Computed values

Calculations on a (110)-oriented film of RuNiAl2 (~10 Å thick, outermost Al replaced by Si) with DFT-PBEsol yield a density of states within about 0.2 eV of the Fermi level of 0.293 states/eV per atom.
Calculations on Zr_Ti in TiSiC2 in R3m (-1% biaxial strain in the (0001) plane (indexed on the ordered cell), 1 in 16) with r2SCAN+rVV10 yield a substitution energy of 0.68 eV.
Calculations on neutral Ge_i in zinc-blende Si0.5Ge0.5 (periodic cell with 54 atoms) with DFT-HSE06 yield a largest spin moment on one atom of 0.132 μB.
With PET-OMat-S (machine-learned potential), we obtain for ordered ZnS0.4Se0.4Te0.2 in I-4m2 a lowest optical phonon at the zone centre (negative if imaginary) of 47.17 cm⁻¹.
With PET-OMat-S+D3(BJ) (machine-learned potential), we obtain for a sheet of Ga2TeSe in P3m1 (1 layer) a cleavage energy of 0.31 J/m2.
Calculations on the bcc In (111) surface (5.5 Å slab) with DFT-r2SCAN (remark: doubtful) yield a density of states within about 0.2 eV of the Fermi level of 0.496 states/eV per atom.
Calculations on the InScNP (11-20) surface in R3m (5.6 Å slab) with DFT-PBEsol yield an ionization energy of 4.86 eV.
With DFT-PBE, we obtain for SnPbS2 in P4/mmm a density of 6.199 g/cm³, a mean distance to the nearest neighbour of 2.966 Å, a mean distance from Pb to its 6 nearest neighbours of 2.967 Å and a mean distance from Sn to its 6 nearest neighbours of 2.967 Å. Experimentally, SnPbS2 (teallite, Pnma) has a density of 6.36 g/cm³.